Calculated properties

[DD-r²SCAN] rutile germania [P4_2/mnm], Ag-on-Ge substitution (AgGe), net spin 1 μB at charge 0 and 2 μB at charge -1 (remark: such values missed their lab check): vertical PL energy, conduction band electron captured by the defect at q = 0 = 2.20 eV, vertical defect-to-conduction-band transition energy, initial charge -1 = 4.12 eV, vertical emission energy for radiative capture of a hole by the defect in charge state -1 = 0.88 eV, vertical hole photoionization energy of the defect in charge state 0 = 2.80 eV
[DD-r²SCAN] zincblende gallium arsenide, Zr-on-Ga substitution (ZrGa), net spin 0 μB at charge +1 and 1 μB at charge 0 (remark: such values missed their lab check): vertical PL energy, conduction band electron captured by the defect at q = +1 = 0.22 eV, vertical defect-to-conduction-band transition energy, initial charge 0 = 0.39 eV, vertical emission energy for radiative capture of a hole by the defect in charge state 0 = 0.96 eV, vertical hole photoionization energy of the defect in charge state +1 = 1.13 eV
[HISS] diamond cubic silicon [Fd-3m], As at a substitutional site next to Pt at a substitutional site (AsSi–PtSi), net spin 0 μB at charge +1 and 1 μB at charge 0 (remark: such values missed their lab check): vertical PL energy, conduction band electron captured by the defect at q = +1 = 0.56 eV, vertical defect-to-conduction-band transition energy, initial charge 0 = 0.84 eV, vertical emission energy for radiative capture of a hole by the defect in charge state 0 = 0.58 eV, vertical hole photoionization energy of the defect in charge state +1 = 0.86 eV
[HSE06 hybrid DFT] monoclinic zirconium dioxide, Pt-on-Zr substitution (PtZr), net spin 0 μB at charge 0 and 1 μB at charge -1 (remark: one charge is never the lowest (negative U); the host also self-traps holes; such energies were too low in their lab check): vertical emission energy for radiative capture of a hole by the defect in charge state -1 = 1.83 eV, vertical hole photoionization energy of the defect in charge state 0 = 4.73 eV